First-principles data

Calculations on the (11-20) surface of CdInAsS (R3m) (10.6 Å film) with r2SCAN+SOC yield a conduction band minimum below the vacuum level of 4.1 eV.
Calculations on Cs2K2HgSb2(11-20) surface (R-3m) (9.1 Å thick film) with HISS yield a conduction band minimum below the vacuum level of 2.1 eV.
Calculations on a 2D slab of WMoS3Se with r2SCAN+SOC (remark: doubtful) yield a conduction band minimum below the vacuum level of 4.4 eV.
Calculations on the (110) surface of Ba2AuP (Fm-3m) (11.0 Å film) with DFT-r2SCAN yield a conduction band minimum below the vacuum level of 2.2 eV.
Calculations on a 2D slab of MnCoO4 (C2/m) (3-layer) with DFT-r2SCAN yield a conduction band minimum below the vacuum level of 7.7 eV.
With HSEsol, we obtain for the (100) surface of KScRu2O6 (Imm2) (5.6 Å film) (remark: doubtful: this k-mesh is coarse for a metal) a conduction band minimum below the vacuum level of 3.3 eV.
Calculations on Cd5S4Se(11-20) surface (R-3m) (3.8 Å thick film) with DFT-PBEsol yield a conduction band minimum below the vacuum level of 4.3 eV.
With rVV10, we obtain for a 2D slab of SiP (R-3m) (1 monolayer) a conduction band minimum below the vacuum level of 4.2 eV.
With rVV10, we obtain for a 2D slab of Sb2Te3 (P-3m1) (3-layer) a conduction band minimum below the vacuum level of 4.6 eV.
With rev-vdW-DF2, we obtain for NaRhS2(11-20) surface (P-3m1) (10.8 Å thick film) a conduction band minimum below the vacuum level of 4.5 eV.
With DFT (LDA), we obtain for Ba2Sn3O8(110) surface (C2/m) (11.4 Å thick film) a conduction band minimum below the vacuum level of 3.2 eV.
Calculations on CdZnSSe(100) surface (Pmn21) (6.1 Å thick film) with HISS yield a conduction band minimum below the vacuum level of 3.4 eV.
With DFT (LDA), we obtain for Ga2Ge2O7(010) surface (P21/c) (14.6 Å thick film) a conduction band minimum below the vacuum level of 6.1 eV.
Calculations on Ta2VO6(010) surface (C2/m) (5.6 Å thick film) with DFT-PBEsol yield a conduction band minimum below the vacuum level of 2.8 eV.
With DFT-PBEsol, we obtain for YAlN2(010) surface (Pna21) (3.5 Å thick film) a conduction band minimum below the vacuum level of 2.0 eV.
Calculations on a Sb_Bi center (site 1 of 2) in a sheet of SnGeBi4Te8 (dopant: Sb, 12.5%) with DFT (LDA) yield a conduction band minimum below the vacuum level of 4.3 eV.
With DFT-r2SCAN, we obtain for a 2D slab of Ge2SSe a conduction band minimum below the vacuum level of 3.2 eV.
Calculations on the (001) surface of Sr2TaN3 (C2/c) (6.2 Å film) with DFT-r2SCAN yield a conduction band minimum below the vacuum level of 2.0 eV.
Calculations on YScN2(001) surface (I41/amd) (7.0 Å thick film) with rev-vdW-DF2 yield a conduction band minimum below the vacuum level of 3.2 eV.
Calculations on Pb4SnS4Se(010) surface (Imm2) (5.9 Å thick film) with DFT-PBEsol yield a conduction band minimum below the vacuum level of 3.1 eV.
With rVV10, we obtain for the (100) surface of MgCd2S3 (Cmc21) (18.4 Å film) a conduction band minimum below the vacuum level of 4.5 eV.
With DFT-PBEsol, we obtain for Rb2TiBr4I2(010) surface (C2/m) (3.7 Å thick film) a conduction band minimum below the vacuum level of 4.7 eV.
With DFT-PBEsol, we obtain for orthorhombic BiFeO3(001) surface (5.4 Å thick film) (remark: not the ground state) a conduction band minimum below the vacuum level of 3.7 eV.
Calculations on a 2D slab of γ-PdCl2 (1 monolayer) with rev-vdW-DF2 yield a conduction band minimum below the vacuum level of 5.7 eV.
Calculations on BiPO4(100) surface (Cmcm) (3.5 Å thick film) with PBEsol+D3(BJ) yield a conduction band minimum below the vacuum level of 4.1 eV.
With HISS, we obtain for the (010) surface of KZrSe2F (P21/m) (7.7 Å film) a conduction band minimum below the vacuum level of 3.0 eV.
With DFT-r2SCAN, we obtain for Cs2VF4(100) surface (I4/mmm) (8.5 Å thick film) (remark: not the ground state) a conduction band minimum below the vacuum level of 0.5 eV.
With DFT-HSE06, we obtain for the (010) surface of Cs2CdAsH (P21/m) (4.5 Å film) a conduction band minimum below the vacuum level of 1.3 eV.
With DFT-r2SCAN, we obtain for Pb2HgO2Cl2(110) surface (C2/m) (3.7 Å thick film) a conduction band minimum below the vacuum level of 2.4 eV.
Calculations on the (010) surface of Hg2ZnS3 (Cmc21) (3.5 Å film) with DFT-r2SCAN yield a conduction band minimum below the vacuum level of 4.1 eV.
With DFT-r2SCAN, we obtain for the (010) surface of MgLa2PtO6 (P21/c) (8.5 Å film) a conduction band minimum below the vacuum level of 4.6 eV.
Calculations on Hg2Zn2S3Te(11-20) surface (P3m1) (6.1 Å thick film) with r2SCAN+D4 yield a conduction band minimum below the vacuum level of 4.0 eV.